DFT results

We ran harmonic transition-state theory on RPBE//rev-vdW-DF2 on the decomposition of CH3CH2I* to C2H5* + I* on the (110) surface of molybdenum precovered with ethylbenzene at 1.7 molecules per square nanometer (1.75 nm² cell, PhEt: ethylbenzene) (remark: a structure isn't fully relaxed; the search may have missed a lower arrangement of the layer; any barrier to entering the layer is left out) and found that its log10 of the reactive sticking probability at 300 °C, assuming no blocking by the layer is -4.9.